DFT results

With G₀W₀@r2SCAN (with r2SCAN's spin-orbit coupling added), we obtain for AgCdGaTe3 (I-42d) a theoretical least direct gap by G0W0 with spin-orbit coupling of 1.12 eV and a theoretical excess of the least direct gap over the band gap by G0W0 with spin-orbit coupling of 0.00 eV. With G₀W₀@r2SCAN (with r2SCAN's spin-orbit coupling added), we obtain for bis(pentafluorophenyl)tellurium (C12TeF10) (P21) a theoretical least direct gap by G0W0 with spin-orbit coupling of 5.38 eV and a theoretical excess of the least direct gap over the band gap by G0W0 with spin-orbit coupling of 0.00 eV. Calculations on Sr3Zr2O7 (Cmcm) with G₀W₀@r2SCAN (with r2SCAN's spin-orbit coupling added) yield a theoretical least direct gap by G0W0 with spin-orbit coupling of 5.84 eV and a theoretical excess of the least direct gap over the band gap by G0W0 with spin-orbit coupling of 0.10 eV. Calculations on Sr2ZnTeO6 (C2/m) with G₀W₀@r2SCAN (with r2SCAN's spin-orbit coupling added) yield a theoretical least direct gap by G0W0 with spin-orbit coupling of 4.12 eV and a theoretical excess of the least direct gap over the band gap by G0W0 with spin-orbit coupling of 0.00 eV. Calculations on NaLiZnTe2 (I-4m2) with G₀W₀@r2SCAN (with r2SCAN's spin-orbit coupling added) yield a theoretical least direct gap by G0W0 with spin-orbit coupling of 2.52 eV and a theoretical excess of the least direct gap over the band gap by G0W0 with spin-orbit coupling of 0.20 eV. With G₀W₀@r2SCAN (with r2SCAN's spin-orbit coupling added), we obtain for zircon-type NbBO4 a theoretical least direct gap by G0W0 with spin-orbit coupling of 4.35 eV and a theoretical excess of the least direct gap over the band gap by G0W0 with spin-orbit coupling of 0.00 eV. With G₀W₀@r2SCAN, we obtain for KC6O3NH4 (P21/c) a theoretical least direct gap by G0W0 with spin-orbit coupling of 5.77 eV and a theoretical excess of the least direct gap over the band gap by G0W0 with spin-orbit coupling of 0.50 eV. Calculations on Zn3Al2Te6 (R3) with G₀W₀@r2SCAN (with r2SCAN's spin-orbit coupling added) yield a theoretical least direct gap by G0W0 with spin-orbit coupling of 2.73 eV and a theoretical excess of the least direct gap over the band gap by G0W0 with spin-orbit coupling of 0.04 eV. With G₀W₀@r2SCAN (with r2SCAN's spin-orbit coupling added), we obtain for diphosphorus tetrabromide (P2Br4) (P-1) a theoretical least direct gap by G0W0 with spin-orbit coupling of 4.17 eV and a theoretical excess of the least direct gap over the band gap by G0W0 with spin-orbit coupling of 0.07 eV. With G₀W₀@r2SCAN (with r2SCAN's spin-orbit coupling added), we obtain for ordered GeTe0.75Se0.25 (P2/c) a theoretical least direct gap by G0W0 with spin-orbit coupling of 0.51 eV and a theoretical excess of the least direct gap over the band gap by G0W0 with spin-orbit coupling of 0.01 eV. Calculations on C6H8O2N3Cl (P21/c) with G₀W₀@r2SCAN yield a theoretical least direct gap by G0W0 with spin-orbit coupling of 6.07 eV and a theoretical excess of the least direct gap over the band gap by G0W0 with spin-orbit coupling of 0.00 eV. Calculations on Sb3AsS6 (Pmc21) with G₀W₀@r2SCAN (with r2SCAN's spin-orbit coupling added) yield a theoretical least direct gap by G0W0 with spin-orbit coupling of 1.51 eV and a theoretical excess of the least direct gap over the band gap by G0W0 with spin-orbit coupling of 0.03 eV.